Calculated properties

Q: What does DFT (PBEsol) give for N3WY (space group #12)?
A: The bulk modulus is 162 GPa.

Q: What does DFT (PBEsol) give for PbSe2Sn3Te2 (space group #65)?
A: The bulk modulus is 50 GPa.

Q: What does DFT-LDA give for rock-salt PbSe (space group #225)?
A: The bulk modulus is 60 GPa.
In the lab, PbSe (Fm-3m) shows a bulk modulus of 54 GPa (cubic, from single-crystal elastic constants).

Task: estimate the MACE-MPA-0 (machine-learned potential) result for BrCl5Cs2Ge (space group #107).
Answer: bulk modulus 6 GPa

Task: estimate the DFT (PBEsol) result for CaNiPd3Ga6 (space group P-6m2).
Answer: bulk modulus 115 GPa

Task: estimate the r2SCAN meta-GGA result for CdSe4Te2Zn5 (space group #157).
Answer: bulk modulus 57 GPa

Task: estimate the DFT (PBEsol) result for Ga5Mg (space group #12).
Answer: bulk modulus 58 GPa

Q: What does PET-OMAD-S (machine-learned potential) give for Cu3SbTe4 (space group #121)?
A: The bulk modulus is 55 GPa.